First-principles data

reaction CH3CH2CH3* → CH3CH2CH2* + H* on β-Mo2N(001) by non-spin-polarized r²SCAN+rVV10//rev-vdW-DF2 in VASP (remark: the same calculation in rev-vdW-DF2 missed its lab check; these minima needn't be the lowest) => Ea,fwd (from the adjacent pre-TS minimum) 0.762 eV, Ea,rev from the local minimum directly following the TS 0.765 eV
P2(ads) → 2 P(ads) on Rh(211) by non-spin-polarized r²SCAN+rVV10//rev-vdW-DF2 in VASP (remark: the same calculation in rev-vdW-DF2 missed its lab check; these minima needn't be the lowest) => Ea,fwd (from the adjacent pre-TS minimum) 0.535 eV, Ea,rev from the local minimum directly following the TS 0.351 eV
the reaction Ru(CH2C(CH)CH2)* → Ru* + CH2C(CH)CH2* on Ru(10-15) by non-spin-polarized r²SCAN+rVV10//rev-vdW-DF2 in VASP (remark: the same calculation in rev-vdW-DF2 missed its lab check; these minima needn't be the lowest) => Ea,fwd (from the adjacent pre-TS minimum) 0.596 eV, Ea,rev from the local minimum directly following the TS 0.063 eV
reaction SiHCl2* → SiCl2* + H* on tetragonal WSi2(112) by non-spin-polarized r²SCAN+rVV10//rev-vdW-DF2 in VASP (remark: the same calculation in rev-vdW-DF2 missed its lab check; these minima needn't be the lowest) => Ea,fwd (from the adjacent pre-TS minimum) 0.589 eV, Ea,rev from the local minimum directly following the TS 0.841 eV
the reaction CH2CHCHCH2O* → CH2CHCHCHO* + H* on Ir(211) by non-spin-polarized r²SCAN+rVV10//rev-vdW-DF2 in VASP (remark: the same calculation in rev-vdW-DF2 missed its lab check; these minima needn't be the lowest) => Ea,fwd (from the adjacent pre-TS minimum) 0.551 eV, Ea,rev from the local minimum directly following the TS 0.663 eV
AlH2I dissociation into AlH2 and I on Al3Ti(110) by non-spin-polarized r²SCAN+rVV10//rev-vdW-DF2 (remark: the same calculation in rev-vdW-DF2 missed its lab check; these minima needn't be the lowest) => Ea,fwd (from the adjacent pre-TS minimum) 0.096 eV, Ea,rev from the local minimum directly following the TS 0.051 eV
the reaction SiH* → H* + Si* on CsCl-type RuSi(110) by non-spin-polarized r²SCAN+rVV10//rev-vdW-DF2 in VASP (remark: the same calculation in rev-vdW-DF2 missed its lab check; these minima needn't be the lowest) => Ea,fwd (from the adjacent pre-TS minimum) 0.196 eV, Ea,rev from the local minimum directly following the TS 0.250 eV
reaction SiClN(CH3)2* → N(CH3)2* + SiCl* on C54-TiSi2(111) by non-spin-polarized r²SCAN+rVV10//rev-vdW-DF2 (remark: the same calculation in rev-vdW-DF2 missed its lab check; these minima needn't be the lowest) => Ea,fwd (from the adjacent pre-TS minimum) 0.003 eV, Ea,rev from the local minimum directly following the TS 0.716 eV
Ti(NH2)Cl4 dissociation into Ti(NH2)Cl3 and Cl on TiN(100) by non-spin-polarized r²SCAN+rVV10//rev-vdW-DF2 in VASP (remark: the same calculation in rev-vdW-DF2 missed its lab check; these minima needn't be the lowest) => Ea,fwd (from the adjacent pre-TS minimum) 0.764 eV, Ea,rev from the local minimum directly following the TS 1.297 eV
reaction Al(CH3CH(CH2)CH3)2* → Al(CH3CH(CH2)CH3)* + CH3CH(CH2)CH3* on RhAl(110) by non-spin-polarized r²SCAN+rVV10//rev-vdW-DF2 (remark: the same calculation in rev-vdW-DF2 missed its lab check; these minima needn't be the lowest) => Ea,fwd (from the adjacent pre-TS minimum) 0.114 eV, Ea,rev from the local minimum directly following the TS 0.196 eV
elementary step CHCHCHCCH* → CHCHCHC* + CH* on the (100) surface of CoSi by non-spin-polarized r²SCAN+rVV10//rev-vdW-DF2 in VASP (remark: the same calculation in rev-vdW-DF2 missed its lab check; these minima needn't be the lowest) => Ea,fwd (from the adjacent pre-TS minimum) 1.287 eV, Ea,rev from the local minimum directly following the TS 1.009 eV
HCN(a) → CH(a) + N(a) on the Mo(110) facet by non-spin-polarized r²SCAN+rVV10//rev-vdW-DF2 (remark: the same calculation in rev-vdW-DF2 missed its lab check; these minima needn't be the lowest) => Ea,fwd (from the adjacent pre-TS minimum) 0.623 eV, Ea,rev from the local minimum directly following the TS 1.730 eV
reaction SiN* → N* + Si* on NiSi(111) by non-spin-polarized r²SCAN+rVV10//rev-vdW-DF2 (remark: the same calculation in rev-vdW-DF2 missed its lab check; these minima needn't be the lowest) => Ea,fwd (from the adjacent pre-TS minimum) 0.896 eV, Ea,rev from the local minimum directly following the TS 1.530 eV
reaction CH2* → CH* + H* on ε-TaN(10-11) by non-spin-polarized r²SCAN+rVV10//rev-vdW-DF2 in VASP (remark: the same calculation in rev-vdW-DF2 missed its lab check; these minima needn't be the lowest) => Ea,fwd (from the adjacent pre-TS minimum) 0.369 eV, Ea,rev from the local minimum directly following the TS 0.376 eV
the reaction SiH3I* → SiH3* + I* on TiSi(210) by non-spin-polarized r²SCAN+rVV10//rev-vdW-DF2 (remark: the same calculation in rev-vdW-DF2 missed its lab check; these minima needn't be the lowest) => Ea,fwd (from the adjacent pre-TS minimum) 0.012 eV, Ea,rev from the local minimum directly following the TS 0.090 eV
BH2F(a) → BH2(a) + F(a) on the W(110) facet by non-spin-polarized r²SCAN+rVV10//rev-vdW-DF2 in VASP (remark: the same calculation in rev-vdW-DF2 missed its lab check; these minima needn't be the lowest) => Ea,fwd (from the adjacent pre-TS minimum) 0.477 eV, Ea,rev from the local minimum directly following the TS 0.573 eV
reaction NH* + O* → OH* + N* on ScSi(010) by non-spin-polarized r²SCAN+rVV10//rev-vdW-DF2 (remark: the same calculation in rev-vdW-DF2 missed its lab check; these minima needn't be the lowest) => Ea,fwd (from the adjacent pre-TS minimum) 0.594 eV, Ea,rev from the local minimum directly following the TS 0.240 eV
transfer of one H atom from adsorbed CH3C(CH2)CH2 to the Cu(111) surface to leave adsorbed trimethylenemethane (TMM), tmm: trimethylenemethane by non-spin-polarized r²SCAN+rVV10//rev-vdW-DF2 (remark: the same calculation in rev-vdW-DF2 missed its lab check; these minima needn't be the lowest) => Ea,fwd (from the adjacent pre-TS minimum) 0.956 eV, Ea,rev from the local minimum directly following the TS 0.491 eV
reaction CH2CCH2* → CH2CCH* + H* on tetragonal MoSi2(110) by non-spin-polarized r²SCAN+rVV10//rev-vdW-DF2 (remark: the same calculation in rev-vdW-DF2 missed its lab check; these minima needn't be the lowest) => Ea,fwd (from the adjacent pre-TS minimum) 0.683 eV, Ea,rev from the local minimum directly following the TS 0.193 eV
reaction cyclo[C(CHCH)CHCHCHCH]* → cyclo[C(CCH)CHCHCHCH]* + H* on CoAl(110) by non-spin-polarized r²SCAN+rVV10//rev-vdW-DF2 (remark: the same calculation in rev-vdW-DF2 missed its lab check; these minima needn't be the lowest) => Ea,fwd (from the adjacent pre-TS minimum) 0.587 eV, Ea,rev from the local minimum directly following the TS 0.982 eV
the reaction SiICH2CHCH2* → CH2CHCH2* + SiI* on PtSi(011) by non-spin-polarized r²SCAN+rVV10//rev-vdW-DF2 in VASP (remark: the same calculation in rev-vdW-DF2 missed its lab check; these minima needn't be the lowest) => Ea,fwd (from the adjacent pre-TS minimum) 0.031 eV, Ea,rev from the local minimum directly following the TS 0.107 eV
CH3CHNCH3 dissociation into CH3CNCH3 and H on RuAl(100) by non-spin-polarized r²SCAN+rVV10//rev-vdW-DF2 in VASP (remark: the same calculation in rev-vdW-DF2 missed its lab check; these minima needn't be the lowest) => Ea,fwd (from the adjacent pre-TS minimum) 0.449 eV, Ea,rev from the local minimum directly following the TS 0.457 eV
reaction Ir(EtCp)* → Ir* + (EtCp)* on IrAl(110) by non-spin-polarized r²SCAN+rVV10//rev-vdW-DF2 (remark: the same calculation in rev-vdW-DF2 missed its lab check; these minima needn't be the lowest) => Ea,fwd (from the adjacent pre-TS minimum) 0.941 eV, Ea,rev from the local minimum directly following the TS 0.082 eV
the reaction CH2OH* → CH2* + OH* on CoSi2(111) by non-spin-polarized r²SCAN+rVV10//rev-vdW-DF2 in VASP (remark: the same calculation in rev-vdW-DF2 missed its lab check; these minima needn't be the lowest) => Ea,fwd (from the adjacent pre-TS minimum) 0.064 eV, Ea,rev from the local minimum directly following the TS 1.531 eV
SiH2F dissociation into SiHF and H on Mo3Si(110) by non-spin-polarized r²SCAN+rVV10//rev-vdW-DF2 in VASP (remark: the same calculation in rev-vdW-DF2 missed its lab check; these minima needn't be the lowest) => Ea,fwd (from the adjacent pre-TS minimum) 0.123 eV, Ea,rev from the local minimum directly following the TS 0.038 eV
reaction PO* → O* + P* on NbSi2(10-12) by non-spin-polarized r²SCAN+rVV10//rev-vdW-DF2 (remark: the same calculation in rev-vdW-DF2 missed its lab check; these minima needn't be the lowest) => Ea,fwd (from the adjacent pre-TS minimum) 0.200 eV, Ea,rev from the local minimum directly following the TS 1.370 eV
elementary step CHNH* → CH* + NH* on the (110) surface of NiAl by non-spin-polarized r²SCAN+rVV10//rev-vdW-DF2 (remark: the same calculation in rev-vdW-DF2 missed its lab check; these minima needn't be the lowest) => Ea,fwd (from the adjacent pre-TS minimum) 0.915 eV, Ea,rev from the local minimum directly following the TS 0.777 eV
reaction TaHBr4* + H* → TaBr4* + H2* on Al3Ta(110) by non-spin-polarized r²SCAN+rVV10//rev-vdW-DF2 in VASP (remark: the same calculation in rev-vdW-DF2 missed its lab check; these minima needn't be the lowest) => Ea,fwd (from the adjacent pre-TS minimum) 1.124 eV, Ea,rev from the local minimum directly following the TS 1.405 eV
the reaction SiH4* + Cl* → SiH3* + HCl* on MnP-type RhSi(011) by non-spin-polarized r²SCAN+rVV10//rev-vdW-DF2 (remark: the same calculation in rev-vdW-DF2 missed its lab check; these minima needn't be the lowest) => Ea,fwd (from the adjacent pre-TS minimum) 1.391 eV, Ea,rev from the local minimum directly following the TS 0.500 eV